DFT results

Compound & Symmetry & Case & Method & Remark & Highest zone-center phonon frequency [cm-1] \\
\hline
Zr3V2C3N2 & I4/mmm, no. 139 & - & PBEsol & without LO-TO splitting & 716 \\
LaCoIrAsP & C222 & - & PBEsol & without LO-TO splitting & 402 \\
BaFe2Ga5 & Immm, no. 71 & - & PBEsol & without LO-TO splitting & 316 \\
CoAu4Mg3 & I4/mmm & - & SevenNet-l3i5 (machine-learned potential) & without LO-TO splitting & 253 \\
HfTa & Pm-3m & - & LDA & without LO-TO splitting & 145 \\
LiAlSn2O6 & Pmm2, no. 25 & - & rigid-ion Morse (force field) & without LO-TO splitting & 813 \\
Nb2Co2In & P4/mbm, no. 127 & - & SevenNet-0 (machine-learned potential) & without LO-TO splitting & 260 \\
LaCuOTe & P4/nmm, no. 129 & - & r2SCAN & without LO-TO splitting & 409 \\
Sn3CoNi12 & P4/mmm, no. 123 & - & SevenNet-0 (machine-learned potential) & without LO-TO splitting & 265 \\
In5AgCu & I4mm & - & r2SCAN & without LO-TO splitting & 127 \\
Pt3Pd4 & R3 & - & HSE06 & without LO-TO splitting & 205 \\
C6H2B2Cl2O4 & P-1 & at 6 GPa & rVV10 & without LO-TO splitting & 3238 \\